r2SCAN run on Ru substituting for Co at the Σ9 (221)[11̄0] symmetric tilt grain boundary in fluorite CoSi₂, most stable site, one solute atom per 1.27 nm² finished: shortest Ru-Si distance from the solute = 2.35 Å, shortest Ru-Co distance from the solute = 2.71 Å, Ru solute charge from Bader analysis = -1.20 e, Voronoi polyhedral volume of the Ru solute atom = 13.1 Å^3